1. cubic La3OZr [#221], neutral oxygen vacancy, supercell of 40 atoms: HSE N(E) within ~0.4 eV of EF 0.880 states/eV per atom
2. tetragonal Sc2TiZn3 [#123], (101) face, 12.3 Å thick layer: r²SCAN E_vac − EF 3.7 eV